## ZnTe5 (Pmna)
optB88-vdW results
remark: doubtful: it includes the strain energy of another functional's geometry
ΔE_f: 0.19 eV per atom

## AuAg2Pd3 (Amm2)
PET-OMat-S (machine-learned potential) results
ΔE_f: -0.07 eV per atom

## intermetallic Fe₅Ni₃ (Im-3m)
LDA results
remark: doubtful: it includes the strain energy of another functional's geometry
ΔE_f: 0.18 eV per atom

## barium titanium hafnium oxide BaTi₂HfO₆ (P4/mmm)
PBEsol results
ΔE_f: -2.82 eV per atom

## VMo₃STe₇ (P3m1)
PBE results
remark: doubtful: it includes the strain energy of another functional's geometry
ΔE_f: -0.31 eV per atom

## cobalt copper silicide CoCuSi₂ (Pmn2₁)
PBE results
ΔE_f: -0.21 eV per atom

## CdMgSSe (Cm)
PET-OMat-S (machine-learned potential) results
ΔE_f: -0.97 eV per atom

## potassium iridium manganese arsenide KIrMnAs₂ (I-4m2)
PET-OMat-S (machine-learned potential) results
ΔE_f: -0.41 eV per atom

## ordered Zr₀.₂Hf₀.₈N (I4/mmm)
r²SCAN results
remark: doubtful: it includes the strain energy of another functional's geometry
ΔE_f: -1.98 eV per atom

## B2NAs (P-6m2)
PET-OMat-S (machine-learned potential) results
remark: doubtful: it includes the strain energy of another functional's geometry
ΔE_f: 0.70 eV per atom

## MgZnSe2 (R3m)
r²SCAN results
remark: doubtful: it includes the strain energy of another functional's geometry
ΔE_f: -1.14 eV per atom

## Ni₆SiS₂ (I4mm)
PET-OMat-S (machine-learned potential) results
ΔE_f: -0.37 eV per atom